Simulation summary

GGA-PBEsol gives a neutral Pb vacancy in La5Pb3Sb (P63/mcm) (36-atom cell) a density of states N(E) averaged over approximately E$_F$ ± 0.4 eV of 0.983 states/eV per atom.
MGGAC predicts that the Al$_{\mathrm{Ge}}$ defect in SnHf$_4$Ge (No. 124) (doped with 25% aluminum) has a density of states N(E) averaged over approximately E$_F$ ± 0.4 eV of 0.436 states/eV per atom.
r²SCAN gives WCoCaBaO$_6$ (No. 216) a density of states N(E) averaged over approximately E$_F$ ± 0.4 eV of 0.317 states/eV per atom, a spin polarisation in the vicinity of the Fermi level of -99.88 % and a maximum local spin moment of 2.705 μ_B.
HSE predicts that the neutral He$_{\mathrm{i}}$ defect in V$_4$GeSiN$_2$ (No. 187) (32-atom simulation cell) (remark: doubtful: the k-mesh, or the interpolation on it, may be too coarse) has a density of states N(E) averaged over approximately E$_F$ ± 0.4 eV of 0.521 states/eV per atom.
r²SCAN predicts that the Ru$_{\mathrm{Hf}}$ defect in WHfSi (No. 62) (substitution level 1/8) has a density of states N(E) averaged over approximately E$_F$ ± 0.4 eV of 0.399 states/eV per atom.
vdW-DF2 gives Rh$_2$Ta (No. 12) a density of states N(E) averaged over approximately E$_F$ ± 0.4 eV of 1.216 states/eV per atom.
r²SCAN gives the neutral Mg$_{\mathrm{Ca}}$ defect in Au$_3$Mg$_2$Ca$_3$ (No. 193) (32-atom simulation cell) a density of states N(E) averaged over approximately E$_F$ ± 0.4 eV of 0.499 states/eV per atom.
GGA-PBEsol gives the neutral Y$_{\mathrm{Os}}$ defect in OsYRa$_2$O$_6$ (No. 139) (40-atom simulation cell) (remark: not the ground state; doubtful: the moment doesn't fit the electron count, so bands are partly filled on this k-mesh) a density of states N(E) averaged over approximately E$_F$ ± 0.4 eV of 0.311 states/eV per atom, a spin polarisation in the vicinity of the Fermi level of 56.01 %, a total spin magnetic moment of the cell of 6.535 μ_B and a maximum local spin moment of 1.031 μ_B.
r²SCAN+rVV10 predicts that the neutral H$_{\mathrm{i}}$ defect in Ni$_{14}$FeSi (No. 123) (32-atom simulation cell) has a density of states N(E) averaged over approximately E$_F$ ± 0.4 eV of 0.945 states/eV per atom, a spin polarisation in the vicinity of the Fermi level of -62.94 %, a total spin magnetic moment of the cell of 22.43 μ_B and a maximum local spin moment of 3.139 μ_B.
HSE predicts that Ag$_5$Pt$_4$ (No. 139) has a density of states N(E) averaged over approximately E$_F$ ± 0.4 eV of 0.398 states/eV per atom.
rev-vdW-DF2 predicts that Ca2PdAl3 (P63/mmc) has a density of states N(E) averaged over approximately E$_F$ ± 0.4 eV of 0.420 states/eV per atom.
r²SCAN+SOC gives the Y$_{\mathrm{Sr}}$ defect (17-fold site) in In$_8$Mg$_3$Sr$_3$ (No. 71) (doped with 16.7% yttrium) a density of states N(E) averaged over approximately E$_F$ ± 0.4 eV of 0.343 states/eV per atom.